Calculated properties

[DFT-HSE06] Cd2Si2As3P in C2 (remark: doubtful: it includes the strain energy of another functional's geometry): E_mix (ref. CdSiP2 and CdSiAs2, both I-42d) = 3.207 meV per atom